formula, space group, system, functional, remark, IP [eV], measured
beta-TaNO, P21/c, "(010) surface, 10.1 Å film", r2SCAN, -, 3.3, -
GeSb2Se2Te2, -, "neutral germanium-site vacancy (V_Ge) in a sheet, 28-atom cell", PBE, doubtful, 5.7, -
rhombohedral PbBr2 (lead bromide), "R-3m, No. 166", "freestanding sheet, 2 layers", LDA, -, 7.1, -
SnPbSeTe, P4/nmm, "(100) surface, 8.8 Å film", HSE06, -, 4.7, -
orthorhombic In2PAs(100) surface, "Pmn2_1, No. 31", 6.4 Å film, WC, -, 5.1, -
zinc-blende AlAs, F-43m, "(110) surface, 16.2 Å film", PBE, -, 5.3, AlAs (F-43m): ionisation energy 6 eV
antifluorite Na2O(111) surface, -, 9.6 Å film, HSE06@PBE, -, 4.3, -
trigonal HgZnSeTe(11-20) surface, "P3m1, No. 156", 8.6 Å film, PBEsol, -, 5.4, -
orthorhombic InGa2P3 (indium gallium phosphide), "Cmc2_1, No. 36", "(110) facet, 7.8 Å film", PBEsol+D3, -, 5.4, -
Sb3GaSe4Te2, -, freestanding sheet, LDA, doubtful, 5.0, -
matlockite-type BaHCl(100) surface, -, 4.3 Å film, PBEsol, -, 5.3, -
rhombohedral GaAlAsSb(11-20) surface, "R3m, No. 160", 8.3 Å film, r2SCAN, -, 5.1, -
cubic Cs2SiF6(110) surface, "Fm-3m, No. 225", 6.3 Å film, HSE06@PBE, -, 9.7, -
hexagonal In2TeSe, "P6_3mc, No. 186", "freestanding sheet, 1 layer", PBEsol+D3, doubtful, 5.2, -
clinopyroxene MgGeO3(001) surface, -, 10.2 Å film, PW91, -, 6.2, -
Al2O3, R3m, "(11-20) surface, 9.0 Å film", LDA, -, 7.0, -